Simulation summary

HSE06 run on α-beryllia, hydrogen incorporated on the oxygen sublattice (H_O), charge state -1, H relaxed off-center, resembling an interstitial–vacancy pair finished: H–O distance (3rd to 4th nearest O among the neighbors of H and of its initial site) = 2.02 Å, H–O stretching force constant for the 3rd to 4th nearest O among the neighbors of H and of its initial site = 5.5 eV/Å², distance r(H–O) to the 5th nearest O (counting atoms neighbouring H or its site before relaxation) = 2.12 Å, k_stretch(H–O) for the 5th closest O to H among those adjacent to it or to its initial site = 3.5 eV/Å², distance r(H–Be) to the 4th nearest Be (counting atoms neighbouring H or its site before relaxation) = 2.91 Å, k_stretch(H–Be) for the 4th closest Be to H among those adjacent to it or to its initial site = 0.1 eV/Å²